{"formula": "Ba2Pd6GaAs (barium palladium gallium arsenide)", "sg": "R-3m, #166", "case": "-1.5% uniaxial strain parallel to [0001]", "xc": "r²SCAN+rVV10", "volume [A^3/atom]": 21.5}
{"formula": "CsInMo2O8", "sg": "P-3m1", "case": "+1.2% uniaxial strain along [11-20]", "xc": "PBEsol", "theoretical minimum vertical band gap [eV]": 4.130}
{"formula": "Y3FeAl5 intermetallic", "sg": "P-62m, #189", "xc": "HISS", "remark": "not the ground state; doubtful", "volume [A^3/atom]": 20.6}
{"formula": "In2GaP2As", "sg": "I4mm, #107", "xc": "PBEsol", "density of states within about 0.2 eV of the Fermi energy [states/eV per atom]": 0.515}